At the DFT (LDA) level, antipolar orthorhombic (Pbca) ZrO2 with Se on 6.25% of the anion sites (stress-free, Zr32O60Se4 cell) (remark: not checked against measurements) shows a shortest cell edge in the pseudocubic setting of 5.065 angstrom, a bpc (apc ≤ bpc ≤ cpc) of 5.095 angstrom and a largest pseudocubic lattice parameter of 5.304 angstrom.
According to DFT-r2SCAN, antipolar orthorhombic (Pbca) HfO2 with La on 6.25% of the cation sites, compensating vacancies on 1.56% of the O sites and uncompensated vacancies on 1.56% of the O sites (stress-free, one quasi-random Hf30La2O62 cell) (remark: not checked against measurements) has a shortest cell edge in the pseudocubic setting of 5.027 angstrom, a bpc (apc ≤ bpc ≤ cpc) of 5.102 angstrom and a largest pseudocubic lattice parameter of 5.257 angstrom.
At the DFT-PBEsol level, monoclinic P21/c ZrO2 with 12.5% cation-site Al doping and 3.12% of O sites vacant for charge compensation (epitaxial constraint: polar phase (001), biaxial strain +2%, orientation of lowest energy for this phase, 1 SQS, Zr28Al4O62) (remark: not checked against measurements) shows a shortest cell edge in the pseudocubic setting of 5.080 angstrom, a bpc (apc ≤ bpc ≤ cpc) of 5.120 angstrom and a largest pseudocubic lattice parameter of 5.329 angstrom.
At the DFT-HSE06 level, t-Hf0.5Zr0.5O2:Tm (P42/nmc) with 12.5% Tm on the cation sublattice and 3.12% charge-compensating V_O on the O sublattice (relaxed lattice parameters and positions (zero stress), one Hf14Zr14Tm4O62 SQS, no configurational averaging) (remark: not checked against measurements; the tetragonal cell is distorted, and is tetragonal only on average) shows a shortest cell edge in the pseudocubic setting of 5.107 angstrom, a bpc (apc ≤ bpc ≤ cpc) of 5.111 angstrom and a largest pseudocubic lattice parameter of 5.142 angstrom.